First-principles data

RhNi₄₇Ge₁₆ (I4/mmm) / r²SCAN / formation energy: -0.24 eV per atom
Li4CaP2 (R-3m) / r²SCAN / formation energy: -0.96 eV per atom